Computed values

α-cristobalite SiO2(101) with 4.9 single silanols per nm², reaction O-SiHCl2* + O3 → O-SiCl2(OOOH)* (oxidant's insertion; following O-H* + SiHCl3 → O-SiHCl2* + HCl; the grafted Si is bonded to one O of the surface), 1.63 nm² cell
functional: r2SCAN+rVV10
TS distance between the Si and O atoms that become bonded: 3.46 Å
TS distance between the H and O atoms that become bonded: 1.32 Å
TS bond length of the Si–H bond that is cleaved: 1.65 Å
lower bound on ν‡ (imaginary mode, absolute value): 841 cm⁻¹